compound	space group	system	functional	remark	result
Si5Se5S	Cm, no. 8	-	SOGGA	-	ΔE_f -0.15 eV per atom
Hf3SSe3Te2	Cm, no. 8	+1.6% biaxial strain in the (100) plane	HSE06+D3(BJ)	-	calculated bandgap 0.59 eV
Ir3CuAl4	P2/m, no. 10	on the lattice of Co3CuAl4	PBEsol	-	density of electronic states g(E) within roughly 0.2 eV on either side of the Fermi level 0.301 states/eV per atom
BiInTe3	R3m, no. 160	-	r²SCAN+D4	-	ΔE_f -0.32 eV per atom
BiInSe2	R-3m	-	SevenNet-0 (machine-learned potential)	-	ΔE_f -0.39 eV per atom
CeNi2In	Fm-3m, no. 225	-	SevenNet-0 (machine-learned potential)	without LO-TO splitting	maximum zone-center phonon frequency (no LO-TO splitting) 117 cm-1
Pu4BiP3	Pm-3m, no. 221	-	PBEsol	-	K_0 81 GPa
FeRu4In5	P4/mmm, no. 123	at 7.5 GPa	AM05	-	density of electronic states g(E) within roughly 0.2 eV on either side of the Fermi level 1.088 states/eV per atom; near-E_F spin polarization -26.89 %; maximum local spin moment 1.961 μB
V3CrAl2C2	P3m1	-	PET-OMat-S (machine-learned potential)	-	elastic stiffness coefficient c44 134.5 GPa; ν (Hill average) 0.195; longitudinal acoustic velocity (polycrystalline average) 8.158 km/s; transverse sound velocity v_t of the polycrystalline aggregate 5.023 km/s; Debye temperature from elastic constants 724.6 K
RhCo2Pt2Al5	P4/mmm, no. 123	-	r2SCAN	-	density of electronic states g(E) within roughly 0.2 eV on either side of the Fermi level 0.370 states/eV per atom; near-E_F spin polarization 9.18 %; maximum local spin moment 0.845 μB
GaAlAsSb	P2/m, no. 10	-	PBEsol	-	lowest optical phonon frequency at Γ (imaginary shown as negative) 27.53 cm-1
NiRhAl2	Fm-3m, no. 225	-	LDA	-	density of electronic states g(E) within roughly 0.2 eV on either side of the Fermi level 0.570 states/eV per atom; mean carrier speed at the Fermi energy 5.139 10⁵ m/s